Computed values

Q: What does r²SCAN give for ZnSeO3 (No. 62)?
A: The mean phonon frequency ⟨ω⟩ for Zn atoms is 148 1/cm, the mean phonon frequency ⟨ω⟩ for Se atoms is 262 1/cm and the mean phonon frequency ⟨ω⟩ for O atoms is 428 1/cm.

Q: What does r2SCAN+rVV10 give for HfSe2 (No. 166)?
A: The mean phonon frequency ⟨ω⟩ for Hf atoms is 107 1/cm and the mean phonon frequency ⟨ω⟩ for Se atoms is 156 1/cm.

Task: estimate the r2SCAN+rVV10 result for Rb2TiBr6 (No. 225).
Answer: mean phonon frequency ⟨ω⟩ for Rb atoms 57 1/cm, mean phonon frequency ⟨ω⟩ for Ti atoms 218 1/cm and mean phonon frequency ⟨ω⟩ for Br atoms 101 1/cm

Task: estimate the r2SCAN+U result for Ba2CoNbO6 (No. 139).
Answer: mean phonon frequency ⟨ω⟩ for Ba atoms 113 1/cm, mean phonon frequency ⟨ω⟩ for Co atoms 217 1/cm, mean phonon frequency ⟨ω⟩ for Nb atoms 242 1/cm and mean phonon frequency ⟨ω⟩ for O atoms 382 1/cm